Calculated properties

According to DFT (PBEsol), NiPdIn2 (space group Pmm2) (-0.5% biaxial strain in the (001) plane) has a density of states within about 0.4 eV of the Fermi energy of 0.411 states/eV per atom, an energy difference ΔE with respect to the unstrained lattice of 0.499 meV atom⁻¹ and an average in-plane stress (tensile positive) of -1.041 GPa.
At the HSE06+D3 level, C2H8ClNOGe (space group P-1) (at 1.5 GPa) shows a lattice parameter along the a axis of 5.548 Å, a unit-cell parameter b of 6.212 Å, a unit-cell parameter c of 8.623 Å, a crystal density of 2.026 g/cm³, an average nearest-neighbor distance of 1.310 Å and a shortest center-to-vertex distance in the H coordination polyhedron of 1.087 Å.